Computed values

formula, system, functional, remark, initial-state Te 3d binding-energy shift from the perfect crystal (mean over 4 atoms 2.9 Å from the defect's centre) [eV], initial-state Cd 3d binding-energy shift from the perfect crystal (mean over 3 atoms 4.6 Å from the defect's centre) [eV], initial-state Cd 3d binding-energy shift from the perfect crystal (mean over 8 atoms 4.7 Å from the defect's centre) [eV], initial-state Te 3d binding-energy shift from the perfect crystal (mean over 3 atoms 5.4 Å from the defect's centre) [eV], initial-state Te 3d binding-energy shift from the perfect crystal (one atom 5.5 Å from the defect's centre) [eV]
sphalerite-type CdTe, "Ge dopant on a Cd site (GeCd), charge state 0", r2SCAN, "such values missed their lab check, which had only other elements", 0.01, 0.01, 0.01, 0.01, 0.01